Computed values

amorphous Ta2O5 with 4.7 OH per nm², C atom (in C3H8AlO2; bonded to H, O and 2 C) of the adsorbed product of the step O-AlMe(OiPr)* + H2O → O-Al(OH)(OiPr)* + CH4 (earlier: AlMe2(OiPr) monomer binds at O-H and loses Me as CH4), coverage 0.79 per nm² by PBEsol ΔSCF on r2SCAN+rVV10 geometries (remark: not checked against measurements; one small patch, and a learned potential made the glass; the surface is metastable, as it has a lower form; the product may have lower forms) -> C 1s BE shift from gas-phase DMAI (reference atom: C bonded to H, O and 2 C) -1.15 eV